First-principles data

| compound | symmetry | system | experiment | functional | remark | result |
|---|---|---|---|---|---|---|
| α-Al2O3 | R-3c | W on Al's site, neutral, 3 unpaired electrons, 1e20 defects/cm³ | - | r2SCAN + T-matrix and Boltzmann transport | this method missed its lab check; leaves out scattering by the defect's spin or reorientation; may not be converged in the phonon mesh | lattice thermal conductivity perpendicular to the c axis at room temperature 25.5 W/m·K; lattice thermal conductivity along the c axis at room temperature 26.3 W/m·K |
| F on O's site in amorphous In-Ga-Zn oxide (In:Ga:Zn = 1:3:2) | - | - | - | HISS | a learned potential made the glass; not checked against measurements | standard deviation across sites of the reaction energy ΔE for V_O (q = 0) + ½F₂ → filled vacancy (q = +1) at EF = E_CBM 0.32 eV; standard deviation across sites of the reaction energy ΔE for V_O (q = +2) + ½F₂ → filled vacancy (q = +1) at EF = E_CBM 0.75 eV |
| B-Nb2O5 | C2/c | W on Nb's site | - | DD-RSH-CAM | - | W–O nearest-neighbour bond length for charge +1 1.73 Å; off-centre displacement of the W atom at charge +1 0.05 Å; W–O nearest-neighbour bond length for charge 0 1.73 Å; off-centre displacement of the W atom at charge 0 0.09 Å; W–O nearest-neighbour bond length for charge -1 1.84 Å; off-centre displacement of the W atom at charge -1 0.13 Å |
| Ga-Zn-O in the amorphous phase (Ga:Zn at. ratio 1:1) | - | O atom (bonded to 3 Ga; 3.15 Å from the defect) at an O vacancy (charge 0; the missing O was bonded to 2 Ga and 2 Zn; nearest metals Ga at 1.4 Å, Ga at 1.6 Å, Zn at 2.3 Å, Zn at 2.8 Å and Zn at 2.9 Å) | - | LAK on r2SCAN geometries | such values missed their lab check; a learned potential made the glass | ¹⁷O quadrupole coupling constant (C_Q) 4.98 MHz |
| the gas-phase dissociation PCl2(NEt2) → PCl(NEt2) + Cl | - | - | - | B2GP-PLYP-D3(BJ)//ωB97X-D3(BJ) | not checked against measurements | ΔE_diss(0 K) 3.44 eV |
| gaseous In(C5Me5) | - | name: (pentamethylcyclopentadienyl)indium | - | ωB97M-V//ωB97X-D3(BJ) | not checked against measurements; the ion is at best metastable | adiabatic electron affinity (AEA) -0.29 eV; anion vertical detachment energy 0.20 eV |
| H atom transfer from adsorbed CH₂CH to the Al-terminated RuAl(100) surface, leaving C₂H₂* | - | - | - | RPBE//rev-vdW-DF2 | not checked against measurements | reaction energy relative to isolated adsorbed species, without coadsorbate interactions 0.41 eV |
| clean W(110) | - | reaction Hf(MeCp)2Me(OMe) → Hf(MeCp)2(OMe)* + Me* (Hf(MeCp)2Me(OMe) = methoxo(methyl)bis(methylcyclopentadienyl)hafnium) at a full inhibitor layer of ethanol (bound by EtOH → C2H5O* + ½ H2; 6.7 per nm²), A = 1.48 nm² per cell | - | r2SCAN+rVV10 | an unconfirmed saddle; the inhibitors move aside, over an unknown barrier | reacting Hf-C distance at the transition state 3.44 Å; reacting C-W distance at the transition state 3.56 Å |
| InMe3 adsorbed on bare Pd(111) | - | coverage 0.95 per nm², reacted: split into InCH3 (on Pd) and 2 × CH3 (on Pd), 2 In-C bonds opened | - | vdW-DF2 | the same calculation in r2SCAN+rVV10 missed its lab check | reactive adsorption energy relative to the gas-phase molecule (negative = exothermic) -2.47 eV |
| α-cristobalite SiO2(101) with 4.9 single silanols per nm² | - | band of the bend of OH bonded to Si (3 modes per cell) at the reacting site before the step O-HfCl3* + N2H4 → O-HfCl2(NHNH2)* + HCl (earlier: HfCl4 binds at O-H and loses Cl as HCl), 1.6 nm² cell | - | PBEsol | not checked against measurements; rough, from few k-points | total in-plane IR intensity per cell (both components added) 370 km/mol |
| antipolar orthorhombic (Pbca) ZrO2 | - | clamped to the polar phase's (111) plane at +3% biaxial strain, in its own lowest orientation | - | HSE06 on r2SCAN+rVV10 geometries | not checked against measurements | film energy relative to the polar orthorhombic phase (Pca2_1) film 17.6 meV per formula unit |
| monoclinic HfO₂(-111) fluorinated to 18.3 F atoms/nm² | - | N atom (bonded to 2 C and Si, and to Hf of the surface; one of 2 alike) of intact adsorbed SiMe2(NMe2)2, adsorbed at an areal density of 0.76/nm² | - | r2SCAN ΔSCF on r2SCAN+rVV10 geometries | its lab check passed, but had no case like this; the surface is metastable, as it has a lower form; a bond of the surface opens | N 1s core-electron binding energy (CEBE) from the adsorbate-free substrate's vacuum level on a scale anchored to one measured line 406.58 eV |
| amorphous In-Ga-Zn oxide (In:Ga:Zn = 1:2:1) | - | O atom (neighbours Ga at 1.86 Å (which has 5 O), Zn at 1.95 Å (4 O), In at 2.08 Å (5 O); 3.62 Å from the defect) at an O vacancy holding one H (charge -1; as H on metal; the missing O was bonded to 1 In, 2 Ga and 1 Zn; nearest metals Zn at 1.8 Å, In at 2.2 Å, Ga at 2.4 Å, Ga at 3.1 Å and Zn at 3.4 Å) | - | r2SCAN ΔSCF | not checked against measurements; a learned potential made the glass; it may ionize in a larger cell; metals trap two of the electrons, and in HSE06 such forms are almost never as stable as charge +1; without the cell's charged background, about 0.2 eV higher per unit of positive charge | XPS chemical shift ΔEb of the O 1s level relative to its mean in the defect-free film -0.77 eV |
| rhenium | P6₃/mmc, No. 194 | zinc on a rhenium site at an I2-type (0001) stacking fault | - | r2SCAN | this method missed its lab check; the reference site may not be converged | change in fault energy per 1% of sites, estimated for a dilute random solid solution 10.3 mJ/m² |
| gas-phase reaction WOCl4 → WCl4 + O | - | - | - | a collision-limit estimate on PBE0-D3(BJ) with Lindemann falloff | not checked against measurements | log k upper limit (base 10, k in s⁻¹) at 300 °C and 100 Pa N₂ -34.0 |
| a-InGaZnO (In:Ga:Zn = 1:1:2) | - | O atom (neighbours Ga at 1.86 Å (which has 4 O), Zn at 1.91 Å (4 O), In at 2.13 Å (3 O); 3.41 Å from the defect) at an O vacancy (charge 0; the missing O was bonded to 1 In, 1 Ga and 2 Zn; nearest metals In at 1.5 Å, Zn at 2.2 Å, Zn at 2.3 Å, Ga at 2.7 Å and Zn at 3.5 Å), smeared by 1 eV, energy axis anchored to the peak position measured for ZnO | - | r2SCAN with a full core hole | not checked against measurements; a learned potential made the glass | absolute height of the 1st of 4 peaks in the oxygen K-edge absorption spectrum 1.06 Mb; oxygen K-edge photoabsorption cross section at peak 2 of 4 1.05 Mb; O K-edge absorption cross section at the 3rd of 4 peaks 0.43 Mb; O K-edge absorption cross section at the 4th of 4 peaks 0.41 Mb |
| zincblende Si₀.₅Ge₀.₅ | - | fluorine interstitial, an ordered alloy, charge 0, spin 1/2, about Cs symmetry, nucleus: Si with 4 Ge at 2.36 to 2.40 Å, 2.36 Å from the atom with the most spin, mean of 3 alike | - | HSE06 | this charge is never the stable one | Voronoi spin population of the atom 0.047 electrons; l = 0 projected spin population in the atom's PAW sphere 0.009 electrons; net p-electron spin within the atom's projector augmented-wave sphere 0.007 electrons; d-orbital spin population in the atom's PAW sphere 0.003 electrons |
| dissociative electron capture by gaseous SOF₃ to give SOF₂⁻ and atomic fluorine | - | - | - | ωB97M-V//ωB97X-D3(BJ) | not checked against measurements | 0 K thermochemical threshold energy -0.19 eV |
| tetragonal titanium hydride | - | - | formation enthalpy -144.3 kJ/mol (298.15 K) | r2SCAN+rVV10//rev-vdW-DF2 | not checked against measurements | heat of formation -0.58 eV/atom |
| Si-N cleavage reaction in the SiN_x wet etch by aqueous HF (model cluster SiF₃-NH₂) | - | extra explicit waters: 3, etchant: 1 M, mechanism: associative, path: alternative to the lowest found | - | DLPNO-CCSD(T)/CBS//B3LYP-D4 plus ωB97M-V/SMD solvation | this method missed its lab check; a structure keeps a stray imaginary mode; ωB97M-V's Si-N barriers are far below those from measured etch rates | overall free-energy barrier ΔG‡ (25 °C, largest climb from the reactants or any earlier minimum) 78.0 kJ/mol |
| clean Cu(111) | - | ordered monolayer of the alcohol C8H18O (R-OH → RO* + ½ H2, R = octyl), areal density 4.55 nm⁻², 1-molecule supercell | - | optB88-vdW on rev-vdW-DF2 geometries | not checked against measurements | average reaction energy per adsorbate (uncoated surface and gas as reference, negative = favourable) -1.11 eV |
| a-Ta₂O₅ (4.7 OH/nm²) | - | tricarbonyl(trimethylenemethane)ruthenium adsorbed on a full inhibitor layer of bis(dimethylamino)dimethylsilane (bound by SiMe2(NMe2)2 + H* → SiC4H12N* + C2H7N; 3.1 per nm²), 1.27 nm² surface unit cell, gas-phase pressure of 10 Pa | - | transition-state theory on optB88-vdW//r2SCAN+rVV10 | not checked against measurements; one patch of a glass that a learned potential made; the slab has a lower form; with estimated vibrations | log10(equilibrium coverage) of the molecularly adsorbed species at 250 °C, as a fraction of sites and with reactions neglected -8.9 |
| interstitial H near the interface of amorphous SiO2 on amorphous InGaZnO4 | - | 0.6 Å into the amorphous InGaZnO4 from interface 2, bonded to 1 O at charge +1, bonded to 1 O at charge -1 | - | HSE06 | one site in one model | total spin magnetization in charge state 0 1 μ_B; minimum bond length at the H atom (H–Zn bond), charge state 0 1.943 Å; IAO partial charge on H (charge state 0) -0.06 e; Hirshfeld spin moment of the H atom carrying the most spin, charge state 0 0.50 μ_B |
| surface reaction CF₃C(O)O_ads → CF₂C(O)O_ads + F_ads on single-crystal Rh(211) | - | - | - | harmonic transition-state theory on optB88-vdW//rev-vdW-DF2 | the same calculation in rev-vdW-DF2 missed its lab check on barriers | log10 of the forward rate constant in s⁻¹ at 200 °C 0.6; log10 of the forward rate constant in s⁻¹ at 300 °C 2.8; log10 of the forward rate constant in s⁻¹ at 400 °C 4.4; log10 kb (s⁻¹ per site, unit coverages) at 300 °C -0.3 |
| amorphous indium tungsten zinc oxide with In:W:Zn = 3:1:2 | - | - | - | HSE06 | a learned potential made the glass; not checked against measurements | In contribution to the VBM 2 %; W contribution to the VBM 0 %; Zn contribution to the VBM 10 %; O contribution to the VBM 87 % |
| adsorbed MoO₂ on Mo(110) with preadsorbed Si at 16.9 atoms/nm² | - | in-plane cell area 1.12 nm² | - | r2SCAN+rVV10//rev-vdW-DF2 | the same calculation in rev-vdW-DF2 missed its lab check on clean surfaces | adsorbate binding energy (negative = attractive) -4.98 eV |
| oxygen interstitial (O_i) in low-density amorphous InGaZnO₄, density 5.24 g/cc | - | site of a peroxide dumbbell at defect charge 0, one O lying 1.89 Å from Ga and 2.11 Å from Zn, its partner 1.93 Å from Ga and 2.18 Å from Zn, Fermi level at EC, half of one O₂ molecule as reference | - | HSE06 | a learned potential made the glass; not checked against measurements, and a related check on crystals missed; a single hole may be bound too weakly; one site in one model; a lower form of another sort isn't counted | charged-state formation energy (q = -1) 0.48 eV |
| silicon substituting for aluminum at the 180-degree domain wall on (10-10) in wurtzite AlN | - | IDB* (zigzag), biaxial (0001) strain of +4%, defect charge state +1, areal density on the wall 1/(94 Å²), wall motion with no bowing or kinks allowed | - | HSE06 on r2SCAN+rVV10 geometries | not checked against measurements; uncorrected for its images' field, which can attract the wall | energy barrier for the DW to step through the point defect, easy direction of motion 2.487 eV; barrier to the wall stepping through the defect in the less favorable direction 2.637 eV; overall energy barrier for the domain wall to pass the defect, easier direction 2.573 eV; overall migration barrier of the domain wall past the defect in the harder direction 2.637 eV |
| MgO | Fm-3m | interstitial N, charge -1, no free-carrier scattering, 1e20 defects/cm³ | - | r2SCAN + T-matrix and Boltzmann transport | this method missed its lab check on dopants that give free carriers; the defect's scattering is probably a little low; rough, as an atom is too loosely held to be harmonic | reduction in lattice thermal conductivity at room temperature 35 %; Δ(1/κ) at room temperature 9.9 m K/kW |
| wet-chemical oxidation of silicon by an aqueous NH₃/H₂O₂ mixture as modeled at the Si-Si bond of the Si(SiH₃)₂(OH)-SiH₃ cluster | - | 3 additional explicit water molecules, 1 M preassociated etchant, stepwise oxidation | - | r2SCAN-D4/SMD//B3LYP-D4 | this method missed its lab check | relative Gibbs energy of the pre-reactive complex (25 °C, separated reactants as zero) 3.9 kJ/mol; relative Gibbs energy of TS1 (Si-O bond forming and H transfer, 25 °C, separated reactants taken as zero) 45.2 kJ/mol; Gibbs free energy change for forming the intermediate adduct from the separated reactants at 25 °C 33.7 kJ/mol; Gibbs energy at 25 °C of the second activated complex (formation of Si–O, scission of Si–Si and O–O, transfer of hydrogen) taking the separated reactants as zero 20.0 kJ/mol; relative Gibbs energy of the post-reaction complex (25 °C, separated reactants as zero) -496.3 kJ/mol |
| Tm-doped polar orthorhombic HfO₂ (Pca2₁) with Tm on 12.5% of cation sites and charge-compensating vacancies on 3.12% of O sites | - | zero stress, one Hf₂₈Tm₄O₆₂ special quasirandom structure (SQS) | - | LDA | not checked against measurements | ⟨ε∞⟩ 5.01 |
| Ir(111) with 1/4 ML of substitutional Mg in the topmost layer | - | - | - | PBEsol | the added element's arrangement is assumed | work function Φ 4.89 eV |